Relaxed structures from a DFT study of gaseous GaCp3; name: tris(cyclopentadienyl)gallium

They can include metastable forms and fragments. An ion may have rearranged or come apart. Learned potentials proposed many of the starting structures.

The neutral form of GaCp3 (15 C, 1 Ga and 15 H atoms, singlet), relaxed in ωB97X-D3(BJ):
31
pbc="F F F"
Ga 0.004 -0.008 0.003
C 1.643 -0.063 -1.17
C 1.793 1.387 -1.312
C 2.689 1.822 -0.355
C 3.171 0.688 0.383
C 2.578 -0.456 -0.113
H 1.375 -0.72 -2.004
H 1.271 1.996 -2.053
H 2.974 2.86 -0.172
H 3.878 0.732 1.214
H 2.755 -1.484 0.21
C 0.003 1.107 1.682
C -1.22 1.855 1.377
C -2.278 1.221 1.998
C -1.777 0.102 2.746
C -0.406 0.036 2.593
H 0.992 1.572 1.715
H -1.261 2.755 0.76
H -3.328 1.508 1.921
H -2.389 -0.592 3.327
H 0.275 -0.681 3.056
C -1.776 -0.482 -1.841
C -1.159 -1.325 -2.744
C -0.66 -2.475 -2.042
C -0.964 -2.35 -0.701
C -1.637 -1.065 -0.504
H -2.283 0.46 -2.058
H -1.05 -1.145 -3.815
H -0.111 -3.302 -2.498
H -0.749 -3.068 0.093
H -2.353 -0.882 0.303

The cation of GaCp3 (15 C, 1 Ga and 15 H atoms, charge +1, doublet), relaxed in ωB97X-D3(BJ):
31
pbc="F F F"
Ga -0.319 0.186 0.153
C 1.57 -0.217 -0.843
C 2.339 0.97 -0.576
C 3.212 0.721 0.538
C 3.068 -0.598 0.912
C 2.096 -1.213 0.039
H 1.098 -0.445 -1.806
H 2.274 1.904 -1.139
H 3.874 1.458 0.996
H 3.594 -1.106 1.722
H 1.814 -2.269 0.034
C -2.288 1.091 2.07
C -1.358 0.153 2.556
C -0.045 0.579 2.199
C -0.198 1.837 1.451
C -1.597 2.114 1.398
H -3.372 1.011 2.159
H -1.591 -0.762 3.103
H 0.894 0.196 2.6
H 0.607 2.535 1.218
H -2.045 2.972 0.894
C -1.608 0.067 -2.216
C -1 -0.82 -3.059
C -0.816 -2.086 -2.369
C -1.314 -1.982 -1.1
C -1.795 -0.593 -0.9
H -1.922 1.087 -2.447
H -0.711 -0.625 -4.094
H -0.371 -2.979 -2.812
H -1.374 -2.772 -0.348
H -2.716 -0.415 -0.332

The anion of GaCp3 (15 C, 1 Ga and 15 H atoms, charge -1, doublet), relaxed in ωB97X-D3(BJ):
31
pbc="F F F"
Ga 0.343 -0.799 0.513
C 1.765 -0.231 -0.986
C 1.483 1.178 -1.177
C 2.422 1.915 -0.477
C 3.356 1.005 0.132
C 2.992 -0.287 -0.201
H 1.47 -0.995 -1.715
H 0.644 1.565 -1.756
H 2.433 3.004 -0.37
H 4.194 1.289 0.775
H 3.494 -1.206 0.112
C 0.039 0.849 1.847
C -0.979 1.627 1.168
C -2.204 1.356 1.752
C -1.997 0.446 2.848
C -0.646 0.166 2.938
H 1.09 1.159 1.884
H -0.787 2.284 0.319
H -3.173 1.736 1.415
H -2.782 0.025 3.482
H -0.166 -0.5 3.658
C -1.551 -0.375 -1.558
C -1.168 -1.063 -2.696
C -0.933 -2.439 -2.34
C -1.179 -2.592 -0.988
C -1.516 -1.287 -0.432
H -1.809 0.682 -1.487
H -1.026 -0.631 -3.69
H -0.588 -3.222 -3.021
H -1.084 -3.513 -0.409
H -2.137 -1.145 0.461

The neutral form of GaCp2 (10 C, 1 Ga and 10 H atoms, doublet), relaxed in ωB97X-D3(BJ):
21
pbc="F F F"
Ga -0.223 -0.698 0.968
C 1.775 1.209 0.936
C 1.923 1.617 -0.37
C 2.175 0.459 -1.196
C 2.182 -0.664 -0.399
C 1.887 -0.248 0.969
H 1.602 1.844 1.807
H 1.856 2.645 -0.732
H 2.328 0.478 -2.277
H 2.368 -1.692 -0.715
H 2.235 -0.798 1.848
C -2.498 -1.516 0.005
C -1.493 -1.119 -0.921
C -1.218 0.269 -0.707
C -2.02 0.693 0.399
C -2.822 -0.408 0.811
H -2.903 -2.524 0.108
H -1.048 -1.737 -1.702
H -0.541 0.89 -1.291
H -2.046 1.704 0.81
H -3.52 -0.405 1.649

The cation of GaCp2 (10 C, 1 Ga and 10 H atoms, charge +1, singlet), relaxed in ωB97X-D3(BJ):
21
pbc="F F F"
Ga -0.403 -0.086 0.543
C 1.686 1.518 0.274
C 2.346 1.198 -0.874
C 2.614 -0.235 -0.899
C 2.122 -0.81 0.233
C 1.444 0.254 1.041
H 1.382 2.511 0.61
H 2.649 1.901 -1.651
H 3.147 -0.754 -1.698
H 2.201 -1.857 0.533
H 1.563 0.257 2.132
C -2.377 0.764 0.228
C -2.487 -0.349 1.122
C -2.033 -1.52 0.431
C -1.637 -1.129 -0.889
C -1.848 0.284 -1.015
H -2.644 1.797 0.454
H -2.854 -0.313 2.148
H -1.993 -2.53 0.839
H -1.238 -1.787 -1.662
H -1.639 0.887 -1.899

The anion of GaCp2 (10 C, 1 Ga and 10 H atoms, charge -1, singlet), relaxed in ωB97X-D3(BJ):
21
pbc="F F F"
Ga 0.095 -0.899 0.071
C 1.712 0.962 1.337
C 1.766 1.251 -0.055
C 2.59 0.269 -0.671
C 3.049 -0.616 0.338
C 2.507 -0.191 1.575
H 1.16 1.532 2.089
H 1.259 2.076 -0.561
H 2.828 0.211 -1.737
H 3.688 -1.49 0.183
H 2.661 -0.674 2.544
C -2.329 -0.859 -1.549
C -1.838 0.461 -1.361
C -2.035 0.811 0.004
C -2.644 -0.298 0.653
C -2.828 -1.324 -0.308
H -2.313 -1.421 -2.487
H -1.389 1.098 -2.128
H -1.762 1.761 0.47
H -2.922 -0.347 1.71
H -3.255 -2.313 -0.117
